First-principles data

| formula | case | theory | remark | result |
|---|---|---|---|---|
| amorphous phase of SnO₂ | one Ar atom | transition-state theory on r2SCAN+rVV10 | not checked against measurements; a learned potential made the glass; uncertain by an order of magnitude or more; a real film may be far more permeable; in some cells a lower path may be missing, or what the saddle joins is unconfirmed, or the top is approximate, as no saddle converged | log10 of the permeability in mol/(m s Pa) (dilute gas, 25 °C, median over 5 cells) -98.4; log10 of the permeability in mol/(m s Pa) (dilute gas, 200 °C, median over 5 cells) -67.3; log10 of the permeability in mol/(m s Pa) (dilute gas, 400 °C, median over 5 cells) -51.5 |
| BSG dielectric containing four boron atoms per 15 silicon atoms (represented by Si₃₀B₈O₇₂) | one NH3 molecule, at one cell's bottleneck, in a ring of 7 Si, 1 B and 8 O atoms, centred 1.77 Å from the nearest atom of the undisturbed glass, closest contact H to O 2.14 Å | transition-state theory on r2SCAN+rVV10 | not checked against measurements; the glass is a bond-switching model; a lower path may be missing; uncertain by an order of magnitude or more; a real film may be far more permeable | log10 of the permeability in mol/(m s Pa) (that cell's, dilute gas, 200 °C) -20.2; log10 of the permeability in mol/(m s Pa) (that cell's, dilute gas, 400 °C) -18.7; log10 of the permeability in mol/(m s Pa) (that cell's, dilute gas, 900 °C) -17.0 |
| amorphous SiOₓ with x = 1.75 (modelled as Si40O70) | one triplet O2 molecule | transition-state theory on PBE0-D3(BJ) on r2SCAN+rVV10 geometries | not checked against measurements; the glass is a bond-switching model; the search can miss sites where the gas takes an electron or reacts; uncertain by an order of magnitude or more; a real film may be far more permeable | log10 of the permeability in mol/(m s Pa) (dilute gas, 200 °C, median over 5 cells) -25.5; log10 of the permeability in mol/(m s Pa) (dilute gas, 400 °C, median over 5 cells) -22.3; log10 of the permeability in mol/(m s Pa) (dilute gas, 900 °C, median over 5 cells) -19.1 |
| amorphous phase of ZnSnO₃ | one Ne atom | transition-state theory on r2SCAN+rVV10 | not checked against measurements; a learned potential made the glass; uncertain by an order of magnitude or more; a real film may be far more permeable; in some cells the energy may include a settling of the glass, or the gas only turns or shifts at the saddle | log10 of the permeability in mol/(m s Pa) (dilute gas, 25 °C, median over 3 cells) -49.8; log10 of the permeability in mol/(m s Pa) (dilute gas, 200 °C, median over 3 cells) -36.5; log10 of the permeability in mol/(m s Pa) (dilute gas, 400 °C, median over 3 cells) -29.8 |
| amorphous phase of GeSe₂ | one He atom, at the limiting aperture of a single model cell, centered 2.46 Å from the closest atom of the undeformed glass, with a nearest contact of 2.82 Å from diffusant He to network Se | transition-state theory on r2SCAN+rVV10 | not checked against measurements; a learned potential made the glass; uncertain by an order of magnitude or more; a real film may be far more permeable | log10 of the permeability in mol/(m s Pa) (that cell's, dilute gas, 25 °C) -17.4; log10 of the permeability in mol/(m s Pa) (that cell's, dilute gas, 200 °C) -15.7; log10 of the permeability in mol/(m s Pa) (that cell's, dilute gas, 400 °C) -14.9 |